{"formula": "zinc monoselenide (ZnSe)", "case": "As incorporated on the Se sublattice, energetically preferred configuration in each charge state", "xc": "r2SCAN", "remark": "the spin is unsure; not checked against measurements", "relaxation volume (charge +1, Fermi level at the valence band top) [Å³]": 18.0, "relaxation volume (charge +1, Fermi level at the conduction band bottom) [Å³]": 28.5, "slope of the formation energy with tensile biaxial strain in the (001) plane (charge +1, Fermi level at the valence band top, minimum over orientations) [meV/%]": -100, "slope of the formation energy with tensile biaxial strain in the (001) plane (charge +1, Fermi level at the valence band top, maximum over orientations) [meV/%]": 19, "slope of the formation energy with tensile strain under uniaxial stress along [110] (charge +1, Fermi level at the valence band top, minimum over orientations) [meV/%]": -52, "slope of the formation energy with tensile strain under uniaxial stress along [110] (charge +1, Fermi level at the valence band top, maximum over orientations) [meV/%]": 44}
{"formula": "magnesium monoxide (MgO)", "case": "Ti–Ga defect pair (Ti(Mg)–Ga(Mg)), energetically preferred configuration in each charge state", "xc": "HSE06", "remark": "not checked against measurements", "relaxation volume (charge +1, Fermi level at the valence band top) [Å³]": 3.2, "relaxation volume (charge +1, Fermi level at the conduction band bottom) [Å³]": 13.6}
{"formula": "diamond-cubic Ge", "sg": "Fd-3m", "case": "vacancy of Ge next to a vacancy of Ge, in its lowest form at each charge", "xc": "HSE06", "remark": "the spin is unsure", "relaxation volume (charge -3, Fermi level at the valence band top) [Å³]": -27.6, "relaxation volume (charge -3, Fermi level at the conduction band bottom) [Å³]": -51.9, "slope of the formation energy with tensile biaxial strain in the (001) plane (charge -3, Fermi level at the valence band top, minimum over orientations) [meV/%]": 143, "slope of the formation energy with tensile biaxial strain in the (001) plane (charge -3, Fermi level at the valence band top, maximum over orientations) [meV/%]": 201, "slope of the formation energy with tensile strain under uniaxial stress along [110] (charge -3, Fermi level at the valence band top, minimum over orientations) [meV/%]": 52, "slope of the formation energy with tensile strain under uniaxial stress along [110] (charge -3, Fermi level at the valence band top, maximum over orientations) [meV/%]": 145}
{"formula": "zinc-blende ZnS", "sg": "F-43m", "case": "Pb on Zn's site, in its lowest form at each charge", "xc": "DD-r²SCAN", "remark": "not checked against measurements", "relaxation volume (charge 0) [Å³]": 23.9, "slope of the formation energy with tensile biaxial strain in the (001) plane (charge 0) [meV/%]": -95, "slope of the formation energy with tensile strain under uniaxial stress along [110] (charge 0) [meV/%]": -49}
{"formula": "vanadium metal (V)", "sg": "Im-3m", "case": "bound vacancy–fluorine pair, nearest neighbors of F: 5 V", "xc": "r2SCAN", "remark": "run without spin, though r2SCAN would give the crystal moments; rough, from a coarse k-mesh", "relaxation volume [Å³]": -0.9}
{"formula": "cubic Sc2O3", "sg": "Ia-3", "case": "Al on Sc's site next to N on O's site, in its lowest form at each charge", "xc": "HSE06", "remark": "not checked against measurements", "relaxation volume (charge 0) [Å³]": -5.8}
{"formula": "4H-carborundum", "case": "Si–Si defect pair (Si(C)–Si(C)), energetically preferred configuration in each charge state", "xc": "HSE06", "remark": "not checked against measurements", "relaxation volume (charge +1, Fermi level at the valence band top) [Å³]": 28.6, "relaxation volume (charge +1, Fermi level at the conduction band bottom) [Å³]": 29.0, "slope of the formation energy with tensile biaxial strain in the (001) plane (charge +1, Fermi level at the valence band top) [meV/%]": -678, "slope of the formation energy with tensile strain under uniaxial stress along [100] (charge +1, Fermi level at the valence band top, minimum over orientations) [meV/%]": -331, "slope of the formation energy with tensile strain under uniaxial stress along [100] (charge +1, Fermi level at the valence band top, maximum over orientations) [meV/%]": -143}
{"formula": "corundum (aluminum(III) oxide)", "case": "Zn–F defect pair (Zn(Al)–F(O)), energetically preferred configuration in each charge state", "xc": "DD-r²SCAN", "remark": "not checked against measurements", "relaxation volume (charge 0) [Å³]": 5.7, "slope of the formation energy with tensile biaxial strain in the (001) plane (charge 0) [meV/%]": -170, "slope of the formation energy with tensile strain under uniaxial stress along [100] (charge 0, minimum over orientations) [meV/%]": -80, "slope of the formation energy with tensile strain under uniaxial stress along [100] (charge 0, maximum over orientations) [meV/%]": -46}
{"formula": "wurtzite GaN", "sg": "P63mc", "case": "Cd on Ga's site next to Fe on Ga's site, in its lowest form at each charge", "xc": "HSE06", "remark": "not checked against measurements", "relaxation volume (charge 0) [Å³]": 8.2, "slope of the formation energy with tensile biaxial strain in the (001) plane (charge 0) [meV/%]": -129, "slope of the formation energy with tensile strain under uniaxial stress along [100] (charge 0, minimum over orientations) [meV/%]": -64, "slope of the formation energy with tensile strain under uniaxial stress along [100] (charge 0, maximum over orientations) [meV/%]": -6}
{"formula": "elemental silicon (Si)", "case": "S–In defect pair (S(Si)–In(Si)), energetically preferred configuration in each charge state", "xc": "r2SCAN", "relaxation volume (charge 0) [Å³]": 10.0, "slope of the formation energy with tensile biaxial strain in the (001) plane (charge 0) [meV/%]": -76, "slope of the formation energy with tensile strain under uniaxial stress along [110] (charge 0, minimum over orientations) [meV/%]": -54, "slope of the formation energy with tensile strain under uniaxial stress along [110] (charge 0, maximum over orientations) [meV/%]": -18}
{"formula": "α-quartz germanium(IV) oxide", "sg": "P3_121", "case": "S incorporated on the O sublattice, energetically preferred configuration in each charge state", "xc": "r2SCAN", "remark": "not checked against measurements", "relaxation volume (charge 0) [Å³]": 18.4, "slope of the formation energy with tensile biaxial strain in the (001) plane (charge 0) [meV/%]": -65, "slope of the formation energy with tensile strain under uniaxial stress along [100] (charge 0, minimum over orientations) [meV/%]": -50, "slope of the formation energy with tensile strain under uniaxial stress along [100] (charge 0, maximum over orientations) [meV/%]": -8}
{"formula": "BN", "sg": "F-43m", "case": "Be on B's site next to Mg on B's site, in its lowest form at each charge", "xc": "r2SCAN", "remark": "not checked against measurements", "relaxation volume (charge -1, Fermi level at the valence band top) [Å³]": 12.6, "relaxation volume (charge -1, Fermi level at the conduction band bottom) [Å³]": 12.1, "slope of the formation energy with tensile biaxial strain in the (001) plane (charge -1, Fermi level at the valence band top, minimum over orientations) [meV/%]": -510, "slope of the formation energy with tensile biaxial strain in the (001) plane (charge -1, Fermi level at the valence band top, maximum over orientations) [meV/%]": -432, "slope of the formation energy with tensile strain under uniaxial stress along [110] (charge -1, Fermi level at the valence band top, minimum over orientations) [meV/%]": -271, "slope of the formation energy with tensile strain under uniaxial stress along [110] (charge -1, Fermi level at the valence band top, maximum over orientations) [meV/%]": -164}
{"formula": "rutile SnO2", "sg": "P42/mnm", "case": "Ir on Sn's site, in its lowest form at each charge", "xc": "HSE06", "remark": "not checked against measurements", "relaxation volume (charge +1, Fermi level at the valence band top) [Å³]": -5.3, "relaxation volume (charge +1, Fermi level at the conduction band bottom) [Å³]": 3.5}
{"formula": "aluminium nitride (AlN)", "case": "Zr–Zr defect pair (Zr(Al)–Zr(Al)), energetically preferred configuration in each charge state", "xc": "DD-r²SCAN", "remark": "not checked against measurements", "relaxation volume (charge -1, Fermi level at the valence band top) [Å³]": 19.3, "relaxation volume (charge -1, Fermi level at the conduction band bottom) [Å³]": 12.3, "slope of the formation energy with tensile biaxial strain in the (001) plane (charge -1, Fermi level at the valence band top) [meV/%]": -721, "slope of the formation energy with tensile strain under uniaxial stress along [100] (charge -1, Fermi level at the valence band top, minimum over orientations) [meV/%]": -289, "slope of the formation energy with tensile strain under uniaxial stress along [100] (charge -1, Fermi level at the valence band top, maximum over orientations) [meV/%]": -241}
{"formula": "cubic diamond (carbon)", "case": "interstitial As atom, at the lowest point of the migration energy curve", "xc": "HSE06", "remark": "a rival form or path lies close; the same calculation in r2SCAN missed its lab check", "relaxation volume (charge -1, Fermi level at the valence band top) [Å³]": 22.1, "relaxation volume (charge -1, Fermi level at the conduction band bottom) [Å³]": 21.2}
{"formula": "sinoite (disilicon dinitride oxide)", "case": "vanadium incorporated on the Si sublattice, energetically preferred configuration in each charge state", "xc": "HSE06", "remark": "not checked against measurements", "relaxation volume (charge -1, Fermi level at the valence band top) [Å³]": 12.1, "relaxation volume (charge -1, Fermi level at the conduction band bottom) [Å³]": 2.8}